Task: estimate the DFT-r2SCAN result for a (010)-oriented Au₆Cs₅ surface (Cmmm, orthorhombic) (remark: on the first side of (010), next to Au and Cs).
Answer: DFT-r2SCAN reaction barrier for H₂ dissociation from the adsorbed molecular precursor 0.57 eV, r2SCAN H₂(g) dissociative chemisorption barrier 0.51 eV, energy of dissociatively adsorbed H₂ with adjacent fragments, using the r²SCAN functional -0.36 eV and ETS(H₂ dissociation, r²SCAN) 0.51 eV

Q: What does DFT-r2SCAN give for the (110) surface of Ni5InAl4 (P4/mmm) (remark: on (110), next to Ni)?
A: The DFT-r2SCAN reaction barrier for H₂ dissociation from the adsorbed molecular precursor is 0.14 eV and the energy of dissociatively adsorbed H₂ with adjacent fragments, using the r²SCAN functional is -0.16 eV.

Q: What does DFT-r2SCAN give for the (11-20) surface of HgCd4S5 (R3m) (remark: on (11−20), next to Cd and S)?
A: The DFT-r2SCAN reaction barrier for H₂ dissociation from the adsorbed molecular precursor is 1.08 eV, the r2SCAN H₂(g) dissociative chemisorption barrier is 1.01 eV, the energy of dissociatively adsorbed H₂ with adjacent fragments, using the r²SCAN functional is 0.66 eV and the ETS(H₂ dissociation, r²SCAN) is 1.01 eV.

Q: What does DFT-r2SCAN give for a (0001)-oriented ilmenite TiCdO₃ surface (remark: on (0001), next to Cd and O)?
A: The DFT-r2SCAN reaction barrier for H₂ dissociation from the adsorbed molecular precursor is 0.40 eV, the r2SCAN H₂(g) dissociative chemisorption barrier is 0.315 eV, the energy of dissociatively adsorbed H₂ with adjacent fragments, using the r²SCAN functional is -0.42 eV and the ETS(H₂ dissociation, r²SCAN) is 0.31 eV.

Q: What does DFT-r2SCAN give for a (311̄)-oriented Ta₂Hf₂C₃ surface (C2/m, monoclinic) (remark: on (31−1), next to Ta)?
A: The DFT-r2SCAN reaction barrier for H₂ dissociation from the adsorbed molecular precursor is 0.10 eV and the ETS(H₂ dissociation, r²SCAN) is -0.16 eV.

Q: What does DFT-r2SCAN give for a (101̄0)-oriented TlHg₅Lu₃ surface (P6₃/mcm, hexagonal) (remark: on the LuHg2 side of (10−10), next to Lu)?
A: The DFT-r2SCAN reaction barrier for H₂ dissociation from the adsorbed molecular precursor is 0.41 eV, the r2SCAN H₂(g) dissociative chemisorption barrier is 0.196 eV and the ETS(H₂ dissociation, r²SCAN) is 0.20 eV.

Task: estimate the DFT-r2SCAN result for a (311)-oriented Zr₅O₂N surface (C2/c, monoclinic) (remark: on (311), next to Zr).
Answer: DFT-r2SCAN reaction barrier for H₂ dissociation from the adsorbed molecular precursor 0.05 eV, energy of dissociatively adsorbed H₂ with adjacent fragments, using the r²SCAN functional -2.16 eV and ETS(H₂ dissociation, r²SCAN) -0.43 eV

Q: What does DFT-r2SCAN give for a (111)-oriented TaSr₆O₈ surface (Fm3̄m, cubic) (remark: on (111), next to O and Sr)?
A: The DFT-r2SCAN reaction barrier for H₂ dissociation from the adsorbed molecular precursor is 0.43 eV, the r2SCAN H₂(g) dissociative chemisorption barrier is 0.331 eV and the ETS(H₂ dissociation, r²SCAN) is 0.33 eV.

Q: What does DFT-r2SCAN give for a (010)-oriented CrB-type YGe surface (remark: on (010), next to Y)?
A: The DFT-r2SCAN reaction barrier for H₂ dissociation from the adsorbed molecular precursor is 0.46 eV, the r2SCAN H₂(g) dissociative chemisorption barrier is 0.3 eV, the energy of dissociatively adsorbed H₂ with adjacent fragments, using the r²SCAN functional is -0.73 eV and the ETS(H₂ dissociation, r²SCAN) is 0.30 eV.

Q: What does DFT-r2SCAN give for a (100)-oriented InTi₃B surface (Pm3̄m, cubic) (remark: on the Ti2B side of (100), next to Ti)?
A: The DFT-r2SCAN reaction barrier for H₂ dissociation from the adsorbed molecular precursor is 0.04 eV and the ETS(H₂ dissociation, r²SCAN) is -0.25 eV.

Q: What does DFT-r2SCAN give for a (110)-oriented chalcopyrite Ga₀.₅Al₀.₅As surface (remark: on (110), next to Al and As)?
A: The DFT-r2SCAN reaction barrier for H₂ dissociation from the adsorbed molecular precursor is 0.82 eV, the r2SCAN H₂(g) dissociative chemisorption barrier is 0.761 eV, the energy of dissociatively adsorbed H₂ with adjacent fragments, using the r²SCAN functional is -0.22 eV and the ETS(H₂ dissociation, r²SCAN) is 0.76 eV.

Q: What does DFT-r2SCAN give for the (010) surface of Cu2GeTeS2 (Imm2) (remark: on (010), next to Ge and S)?
A: The DFT-r2SCAN reaction barrier for H₂ dissociation from the adsorbed molecular precursor is 2.17 eV, the r2SCAN H₂(g) dissociative chemisorption barrier is 2.081 eV and the ETS(H₂ dissociation, r²SCAN) is 2.08 eV.